Simulation summary

loss of one I atom from adsorbed MoO2I2 to the Mo(110) surface, leaving MoO2I* and I*, at a zinc precoverage of 14.3 atoms per nm², periodic surface cell of 1.12 square nanometres | harmonic transition-state theory on optB88-vdW//rev-vdW-DF2 (remark: the same calculation in rev-vdW-DF2 missed its lab check on clean surfaces' barriers; an adsorbed state may be short-lived; it may split as it lands; may be too fast, as any rise to the separated fragments isn't counted) | lg(k_fwd/s⁻¹) at 200 °C: 12.1 | lg(k_fwd/s⁻¹) at 300 °C: 12.1 | lg(k_fwd/s⁻¹) at 400 °C: 12.2
reaction Ir(C2H4)2(Cp)* → Ir(cyclo[CCHCHCHCH])(C2H4)2* + H* on Ir(111) precovered with 1.2 (Cp) per nm², periodic surface cell of 1.61 square nanometres | harmonic transition-state theory on RPBE//rev-vdW-DF2 (remark: may be too fast, as any rise to the separated fragments isn't counted; the reactant is unbound in this method, so this means little) | lg(k_fwd/s⁻¹) at 200 °C: 7.5 | lg(k_fwd/s⁻¹) at 300 °C: 8.3 | lg(k_fwd/s⁻¹) at 400 °C: 8.9
surface reaction CH3C(O)CHC(CH2)O_ads → CH2C(O)CHC(CH2)O_ads + H_ads on RuAl(110), Al/Ru termination | harmonic transition-state theory on optB88-vdW//rev-vdW-DF2 (remark: the same calculation in rev-vdW-DF2 missed its lab check on barriers) | lg(k_fwd/s⁻¹) at 200 °C: 8.6 | lg(k_fwd/s⁻¹) at 300 °C: 9.3 | lg(k_fwd/s⁻¹) at 400 °C: 9.8 | log10 of the backward rate constant in site⁻¹ s⁻¹ at 300 °C and unit coverages: 7.8
Langmuir–Hinshelwood step cyclo[CH(O)CHCH2CH2CHCH](a) + O(a) → cyclo[CH(O)CHCHCH2CHCH](a) + OH(a) over Rh(100) | harmonic transition-state theory on optB88-vdW//rev-vdW-DF2 (remark: the same calculation in rev-vdW-DF2 missed its lab check on barriers) | log10 of the site-normalized forward rate constant in s⁻¹ at unit coverages, 200 °C: -0.4 | log10 of the site-normalized forward rate constant in s⁻¹ at unit coverages, 300 °C: 1.9 | log10 of the site-normalized forward rate constant in s⁻¹ at unit coverages, 400 °C: 3.5
MoF6(ads) → MoF5(ads) + F(ads) on Si-terminated tetragonal MoSi2(112), CH3-precovered at 6.5 nm⁻², periodic surface cell of 1.24 square nanometres | harmonic transition-state theory on r2SCAN+rVV10//rev-vdW-DF2 (remark: the same calculation in rev-vdW-DF2 missed its lab check on clean surfaces' barriers; the surface itself rearranges; the layer rearranges into a higher form than its reference, and a lower one may exist; the layer has a lower arrangement that the search missed; the saddle has no imaginary mode on a rigid slab; may include a further rebuilding of the surface; the saddle is mainly another motion than the bond's breaking; may be too fast, as any rise to the separated fragments isn't counted) | lg(k_fwd/s⁻¹) at 200 °C: 6.6 | lg(k_fwd/s⁻¹) at 300 °C: 7.6 | lg(k_fwd/s⁻¹) at 400 °C: 8.3
CCHCH2O* → CCHCHO* + H* on Pt(111) | harmonic transition-state theory on rev-vdW-DF2 (remark: this method missed its lab check on barriers) | lg(k_fwd/s⁻¹) at 200 °C: 9.4 | lg(k_fwd/s⁻¹) at 300 °C: 10.0 | lg(k_fwd/s⁻¹) at 400 °C: 10.5 | log10 of the backward rate constant in site⁻¹ s⁻¹ at 300 °C and unit coverages: 3.2
CH3NHCH2CH2N(CH3)CH3(a) → CH3N(CH3)CH2CH2NCH3(a) + H(a) on the Al-terminated (10-11) face of Ni2Al3 | harmonic transition-state theory on RPBE//rev-vdW-DF2 | lg(k_fwd/s⁻¹) at 200 °C: 7.2 | lg(k_fwd/s⁻¹) at 300 °C: 8.2 | lg(k_fwd/s⁻¹) at 400 °C: 9.0 | log10 of the backward rate constant in site⁻¹ s⁻¹ at 300 °C and unit coverages: 0.7 | log₁₀ of the surface reaction probability per collision from the gas phase at 300 °C: -7.9
reaction chd* → cyclo[CH2CHCHCHCHCH]* + H* on Ru(0001) precovered with 1.3 dmbd per nm², 1.59 nm² cell, chd: 1,3-cyclohexadiene, dmbd: 2,3-dimethylbutadiene | harmonic transition-state theory on RPBE//rev-vdW-DF2 (remark: may be too fast, as any rise to the separated fragments isn't counted) | lg(k_fwd/s⁻¹) at 200 °C: 12.3 | lg(k_fwd/s⁻¹) at 300 °C: 12.4 | lg(k_fwd/s⁻¹) at 400 °C: 12.5
reaction Ti(HCl)CpNCl* → TiCpNCl* + HCl* on N/Ti-terminated TiN(100) | harmonic transition-state theory on RPBE//rev-vdW-DF2 (remark: no saddle was found on the path; a reactant or product has no intact minimum) | lg(k_fwd/s⁻¹) at 200 °C: 11.8 | lg(k_fwd/s⁻¹) at 300 °C: 12.2 | lg(k_fwd/s⁻¹) at 400 °C: 12.5
the reaction TiF4* → TiF3* + F* on Si-terminated C54-TiSi2(111) precovered with 17.6 H per nm², 1.36 nm² cell | harmonic transition-state theory on r2SCAN+rVV10//rev-vdW-DF2 (remark: the same calculation in rev-vdW-DF2 missed its lab check on clean surfaces' barriers; the surface itself rearranges; the layer has a lower arrangement that the search missed; the layer rearranges into a higher form than its reference, and a lower one may exist; the search may have missed a lower arrangement of the layer; may include a further rebuilding of the surface; may be too fast, as any rise to the separated fragments isn't counted) | lg(k_fwd/s⁻¹) at 200 °C: 1.9 | lg(k_fwd/s⁻¹) at 300 °C: 3.5 | lg(k_fwd/s⁻¹) at 400 °C: 4.6
dissociation of adsorbed SiH3Cl into SiH3* and Cl* on Si-terminated CoSi2(111) bearing 3.6 CO per nm², periodic surface cell of 1.12 square nanometres | harmonic transition-state theory on RPBE//rev-vdW-DF2 (remark: the reactant is unbound in this method, so this means little) | lg(k_fwd/s⁻¹) at 200 °C: 0.0 | lg(k_fwd/s⁻¹) at 300 °C: 2.0 | lg(k_fwd/s⁻¹) at 400 °C: 3.4
AlH(CH3)2* → Al(CH3)2* + H* on Al/Sc-terminated Al3Sc(111) with 2.5 acac per nm², 2.03 nm² cell, acac: acetylacetonate | harmonic transition-state theory on r2SCAN+rVV10//rev-vdW-DF2 (remark: the same calculation in rev-vdW-DF2 missed its lab check on clean surfaces' barriers; the layer rearranges into a higher form than its reference, and a lower one may exist) | lg(k_fwd/s⁻¹) at 200 °C: 10.8 | lg(k_fwd/s⁻¹) at 300 °C: 11.1 | lg(k_fwd/s⁻¹) at 400 °C: 11.4 | log10 of the backward rate constant in site⁻¹ s⁻¹ at 300 °C and unit coverages: 4.8 | log10 of the reactive sticking probability at 300 °C, assuming no blocking by the layer: 0.0
dissociation of NbCl5* into NbCl4* and Cl* on the Si-terminated NbSi2(10-12) surface precovered with 13.7 Si atoms/nm², periodic surface cell of 1.53 square nanometres | harmonic transition-state theory on r2SCAN+rVV10//rev-vdW-DF2 (remark: the same calculation in rev-vdW-DF2 missed its lab check on clean surfaces' barriers; a ligand has nearly left the adsorbed molecule; the layer has a lower arrangement that the search missed; the surface itself rearranges; may be too fast, as any rise to the separated fragments isn't counted) | lg(k_fwd/s⁻¹) at 200 °C: 9.8 | lg(k_fwd/s⁻¹) at 300 °C: 10.3 | lg(k_fwd/s⁻¹) at 400 °C: 10.6
the reaction CoCp(CO)2* → Co(CO)2* + (Cp)* on Co(0001) | harmonic transition-state theory on rev-vdW-DF2 (remark: this method missed its lab check on barriers; the path may rise further; only an estimate, as no saddle converged) | lg(k_fwd/s⁻¹) at 200 °C: 1.1 | lg(k_fwd/s⁻¹) at 300 °C: 3.2 | lg(k_fwd/s⁻¹) at 400 °C: 4.6 | log10 of the backward rate constant in site⁻¹ s⁻¹ at 300 °C and unit coverages: 0.9 | log₁₀ of the surface reaction probability per collision from the gas phase at 300 °C: 0.0
reaction AlCpCl2* → AlCpCl* + Cl* on Al-terminated D023-ZrAl3(110) | harmonic transition-state theory on r2SCAN+rVV10//rev-vdW-DF2 (remark: the same calculation in rev-vdW-DF2 missed its lab check on barriers) | lg(k_fwd/s⁻¹) at 200 °C: 11.7 | lg(k_fwd/s⁻¹) at 300 °C: 11.9 | lg(k_fwd/s⁻¹) at 400 °C: 12.0 | log10 of the backward rate constant in site⁻¹ s⁻¹ at 300 °C and unit coverages: 11.4 | log₁₀ of the surface reaction probability per collision from the gas phase at 300 °C: 0.0
the reaction Hf(N(CH3)2)3(NH3)(Cp)* → Hf(N(CH3)2)3(Cp)* + NH3* on Hf/N-terminated HfN(100) | harmonic transition-state theory on rev-vdW-DF2 (remark: this method missed its lab check on barriers) | lg(k_fwd/s⁻¹) at 200 °C: 11.2 | lg(k_fwd/s⁻¹) at 300 °C: 11.5 | lg(k_fwd/s⁻¹) at 400 °C: 11.7 | log10 of the backward rate constant in site⁻¹ s⁻¹ at 300 °C and unit coverages: 6.3